Simulation summary

Rb3Ag2SrF9 (space group C2/m) | r2SCAN shifted to the HSE06 gap | refractive index for 589 nm light polarised at an angle of 29° to the a-axis: 0.10 | refractive index nb at 589 nm: 0.13 | n at 589 nm along the indicatrix axis 30° from the crystallographic c axis: 2.15
RbLi4Ag3Cl12 (space group Im-3) | DFT (r2SCAN) | EFG Vzz (Rb): 0.00 ×10²¹ V/m² | EFG Vzz (Li): 0.02 ×10²¹ V/m² | EFG Vzz (Ag): -2.30 ×10²¹ V/m² | asymmetry parameter η of the Ag EFG tensor: 0.52 | EFG Vzz (Cl): 17.2 ×10²¹ V/m² | asymmetry parameter η of the Cl EFG tensor: 0.35